Computed values

1. GeSiS4 (I-4), S on Ge's site, in the growth that favours it most: r2SCAN with HSE06 band edges formation energy for EF in the middle of the band gap 2.46 eV
2. Y₂Mo₃O₁₂ (#32), (100) surface plane, outermost layer O (out of 4 O), subsurface O, a half layer of Y₂Mo₂O₂, 3 O (out of 4 O) and O, from the bulk band edges: hybrid DFT (HSE06) ionization potential (IP) 8.59 eV